Computed values

DFT (r2SCAN) predicts that Zr_{Y} in monoclinic KYSiS4 (P21) (sublattice concentration 1/4) has a substitution energy of 2.31 eV.

WC predicts that Pt_{Cu} (site 1 of 3) in rhombohedral Mg2HfCu9 (R-3m) (sublattice concentration 1/36) (remark: doubtful: it includes the strain energy of another functional's geometry) has a substitution energy of -0.97 eV.

hybrid DFT (HSE06) predicts that Ge_{As} (site 3 of 7) in monoclinic In4GaAl2As7 (Cm) (sublattice concentration 1/21) (remark: doubtful: it includes the strain energy of another functional's geometry) has a substitution energy of 1.97 eV.

HSE06+D3(BJ) predicts that Zr substituting for Mo in 2H-MoSe2 (P63/mmc) (1 in 8) (remark: doubtful: it includes the strain energy of another functional's geometry) has a substitution energy of -0.41 eV.